{"compound": "VTaO₅", "space_group": "Pnma", "method": "WC", "remark": "doubtful: it includes the strain energy of another functional's geometry", "E_form [eV per atom]": -2.7}
{"compound": "MgGaInO₄", "space_group": "R3m", "method": "PBE+D3", "remark": "doubtful: it includes the strain energy of another functional's geometry", "E_form [eV per atom]": -2.0}